Computed values

1. tetragonal Ce₂WC₂ (P4₂/mnm), (101) facet, top layer a half-occupied layer of Ce, then W: r2SCAN work function Φ 2.93 eV
2. monoclinic Ti₅MoC₆ (C2/m), (010) facet, top layer Ti₂C₂, then TiMoC₂: r2SCAN work function Φ 3.49 eV
3. monoclinic Ti₂MoC₂ (C2/m), (101) facet, top layer Ti₂MoC₂, then Ti₂MoC₂: r2SCAN work function Φ 4.22 eV
4. tetragonal Pt₅SnP (P4/mmm), (101) facet, top layer Pt, then Pt and SnP: r2SCAN work function Φ 4.74 eV
5. MnGaSn (I4/mmm), (110) surface, ending in half a plane of Mn over GaSn: r2SCAN work function Φ 3.80 eV
6. Heusler Pd₂TiAl (Fm3̄m), (111) facet, top layer Ti, then Pd: r2SCAN work function Φ 3.08 eV
7. orthorhombic NbNiAs (Pnma), (001) facet, top layer Nb, then As: r2SCAN work function Φ 4.02 eV
8. monoclinic Ca₂Cu₂Al₃ (C2/m), (201̄) facet, top layer 2 Ca, then Al: r2SCAN work function Φ 3.21 eV
9. antiperovskite Fe₃PdN, (110) facet, top layer a half-occupied layer of Fe, then FePdN: r2SCAN work function Φ 4.24 eV
10. Ti5VC3 (C2/m), (001) surface, ending in C over Ti, Ti2C and V: r2SCAN work function Φ 4.27 eV
11. L12 FePd₃ (Pm3̄m), (100) facet, top layer FePd, then 2 Pd: r2SCAN work function Φ 4.69 eV
12. tetragonal FeCo₃Al₂ (P4/mmm), (001) facet, top layer Al, then Co and Al: r2SCAN work function Φ 3.45 eV
13. Ruddlesden–Popper Sr₄V₃O₁₀, (103) facet, top layer VO, then SrO: r2SCAN work function Φ 2.80 eV
14. tetragonal SrMg₄Ag₂ (P4₂/mnm), (100) facet, top layer Sr, then Mg: r2SCAN work function Φ 2.62 eV
15. ErZnTl (P63/mmc), (20-23) surface, ending in half a plane of Er over Zn: r2SCAN work function Φ 3.67 eV
16. monoclinic La₂Ni₅B₄ (C2/m), (110) facet, top layer B, then Ni: r2SCAN work function Φ 3.23 eV
17. SrPdPtBi2 (P21/m), (001) surface, ending in Sr over Bi: r²SCAN+rVV10 work function Φ 2.48 eV
18. 3R-CaGe₂ (R3̄m), (0001) facet, top layer Ge, then Ge: r2SCAN work function Φ 4.93 eV
19. monoclinic Pd₅B₂ (C2/c), (110) facet, top layer a half-occupied layer of Pd, then PdB: r2SCAN work function Φ 4.57 eV
20. orthorhombic Eu₂AuGe₃ (Fmmm), (010) facet, top layer 2 Eu, then AuGe₃: r2SCAN work function Φ 2.96 eV
21. YZrSb (I4/mmm), (101) surface, ending in Sb over Zr: r²SCAN+rVV10 work function Φ 4.27 eV
22. PrRh3C (Pm-3m), (111) surface, ending in PrRh3 over C: r2SCAN work function Φ 3.89 eV
23. La2NiRhGe4 (Amm2), (001) surface, ending in half a plane of Ge over Ge and La: r2SCAN work function Φ 5.11 eV
24. tetragonal ZrNi₂Al₅ (I4/mmm), (001) facet, top layer ZrAl, then 2 Al: r2SCAN work function Φ 4.20 eV
25. tetragonal Ca₂SnGe₂ (P4/mbm), (110) facet, top layer Ge, then Ca₂Ge₂: r2SCAN work function Φ 4.20 eV
26. U2RhIn8 (P4/mmm), (100) surface, ending in U2RhIn3 over 5 In: r2SCAN work function Φ 3.67 eV
27. cubic PtHg₄ (Im3̄m), (110) facet, top layer a half-occupied layer of Hg, then PtHg₂: r2SCAN work function Φ 3.99 eV
28. triclinic La₈Cu₃O₁₆ (P1), (010) facet, top layer O, then LaO: r2SCAN work function Φ 3.56 eV
29. tetragonal CoPd₃Cu₂ (P4/mmm), (001) facet, top layer Cu, then Pd and Co: r2SCAN work function Φ 4.43 eV
30. CoP₃ skutterudite, (110) facet, top layer a half-occupied layer of P, then 2 P: r2SCAN work function Φ 5.08 eV
31. orthorhombic LaPd₅Si₂ (Immm), (011) facet, top layer La, then Pd: r2SCAN work function Φ 2.59 eV
32. Tb2Ni2Sn (P4/mbm), (110) surface, ending in Ni over Tb2Ni2: r2SCAN work function Φ 3.92 eV